Task: estimate the HSE06-D3//r²SCAN+rVV10 result for trifluoroacetylacetone (enol) adsorbed on α-cristobalite SiO2(101) with 2.4 OSiMe3 and 2.4 OH per nm² (molecular adsorption, coverage 0.61 nm⁻²) (remark: not checked against measurements; distant slab atoms move, so it may depend on the cell's size; one of several forms of this termination; at best metastable, as a reacted form is lower in r2SCAN+rVV10).
Answer: ΔE<sub>ads</sub> (negative means binding) -0.68 eV